Simulation summary

We ran PBEsol on a (100)-oriented surface of alpha-PbO2-type TiO2 (4.5 Å film) and found that its IP is 7.89 eV. When TiO2 (phase not stated) is measured, the ionisation energy is 7.3 eV.
When Au substituting for Cd in CdCr2Se4 (I41/amd) (1 in 4) is calculated with r2SCAN, the lattice constant a is 7.605 angstrom, the c-axis lattice parameter is 10.79 angstrom and the lattice volume change on a per-atom basis is -1.225 %.
When zinc-blende AlAs is calculated with GFN1-xTB (tight binding), the polycrystalline longitudinal sound velocity is 5.149 km/s, the polycrystalline transverse sound velocity is 2.655 km/s and the Debye temperature from elastic constants is 317.3 K. As measured, AlAs (F-43m) has a longitudinal speed of sound of 5.7 km/s (approximate, derived from GaAs/AlAs superlattice line frequencies with elastic model, along growth axis, Raman folded acoustic phonons) and a Debye temperature of 400 K (sphalerite).
When Sb substituting for Pt in PtSeTe (P3m1) (16.7% Sb) is calculated with PBEsol, the electronic density of states near the Fermi level (within about 0.4 eV) is 0.373 states/eV per atom.
We ran PBEsol on Ga9RbCs2 (I-4m2) (remark: doubtful: it includes the strain energy of another functional's geometry) and found that its ΔH_f is -0.23 eV atom⁻¹.
When the (001) surface of La2SO6 (C2/c) (4.0 Å film) is calculated with PET-OMAD-S (machine-learned potential), the specific surface energy is 0.50 J m-2.
When Bi substituting for As in Ag3AsS4 (P-43m) (1 in 4) is calculated with LDA (remark: doubtful: it includes the strain energy of another functional's geometry), the ΔE_sub is 0.23 eV.
We ran HSE06@PBE on a (010)-oriented surface of HfSiO4 (Cmmm) (6.6 Å film) and found that its computed smallest valence-to-conduction band gap at the same k-point is 4.065 eV.
We ran r2SCAN on a (110)-oriented surface of L10 FeNi (P4/mmm) (7.0 Å film) and found that its electronic density of states near the Fermi level (within about 0.2 eV) is 0.889 states/eV per atom, its spin polarization around the Fermi energy is -70.56 % and its highest spin moment of any atom is 3.152 Bohr magnetons.
We ran LDA on neutral antisite P on the Y sublattice (site 3 of 3) in InSc2Y3P6 (P3m1) (48-atom cell, from the pure elements) (remark: doubtful: it includes the strain energy of another functional's geometry) and found that its formation enthalpy is 4.64 eV.
When the (001) surface of ZrSi2 (Fddd) (8.9 Å film) is calculated with PBEsol, the work function Φ is 3.39 eV. In the lab, ZrSi2 (Cmcm) shows a work function of 3.95 eV.
We ran PBEsol on a (110)-oriented surface of ordered Sn0.5Ge0.5 (F-43m) (10.8 Å film, hydrogen-capped) and found that its electron affinity χ is 3.93 eV.
We ran PET-OMat-S (machine-learned potential) on RuNiSi4 (C2/m) and found that its ΔH_f is -0.38 eV atom⁻¹.
When a sheet of InGaSSe (P3m1) (2 layers) is calculated with LDA, the IP is 6.01 eV.
When Zn2HfBa (P4/mmm) is calculated with PET-MAD-S 1.6 (machine-learned potential), the elastic constant C44 is 27.55 GPa, the Voigt-Reuss-Hill Poisson ratio ν_VRH is 0.304, the polycrystalline longitudinal sound velocity is 3.370 km/s, the polycrystalline transverse sound velocity is 1.788 km/s and the Debye temperature from elastic constants is 207.1 K.
When a two-dimensional crystal of ordered W0.5Mo0.5S1.5Se0.5 (Cm) (2 layers) is calculated with r2SCAN+D3(BJ), the cleavage energy is 0.47 J m-2.
We ran LDA on PbHfGeSiO8 (P-1) and found that its V/N is 10.6 Å³ per atom.
We ran PBE+D3(BJ) on a neutral Hf self-interstitial in Sn2HfS5Se (P3m1) (36-atom cell) (remark: doubtful) and found that its net μ_spin per cell is 0.300 Bohr magnetons and its highest spin moment of any atom is 0.032 Bohr magnetons.
When BiSbSeTe2 (R3m) is calculated with PBE+D3, the V/N is 31.9 Å³ per atom.
When Zr2N (P42/mnm) is calculated with PBEsol, the V/N is 15.7 Å³ per atom.
When a neutral Mg vacancy (next to 2 O) in ZnMg3S3O (Amm2) (32-atom cell, from the pure elements) is calculated with SevenNet-l3i5+D3(BJ) (machine-learned potential), the formation enthalpy is 4.64 eV.
We ran vdW-DF-cx on a (100)-oriented surface of HfO2 (P42/nmc) (3.6 Å film) and found that its IP is 6.02 eV.
We ran MACE-MPA-0 (machine-learned potential) on Cd2AuAgSb2 (R3m) and found that its ΔH_f is -0.06 eV atom⁻¹.
When Pb substituting for Bi in Bi2Te3 (R-3m) (7.14% Pb) is calculated with PBE+D3(BJ), the lattice constant a is 4.374 angstrom, the c-axis lattice parameter is 30.38 angstrom, the average distance from the impurity site to the 6 nearest atoms is 3.199 angstrom and the lattice volume change on a per-atom basis is -0.209 %.